First-principles data

polar orthorhombic (Pca21) Hf$_{0.5}$Zr$_{0.5}$O$_2$ with Ti on 6.25% of the cation sites, zero stress, single Hf$_{15}$Zr$_{15}$Ti$_2$O$_{64}$ SQS, single domain, axis 1 ∥ long axis, axis 3 ∥ P (fluorite reference); PBEsol (remark: not checked against measurements); piezoelectric constant d33 -2.4 pm/V; piezoelectric constant d31 -5.0 pm/V; piezoelectric constant d32 -2.7 pm/V; piezoelectric constant d15 -5.3 pm/V; piezoelectric constant d24 8.7 pm/V; piezoelectric constant d33,f of a clamped film (along c) -4.56 pm/V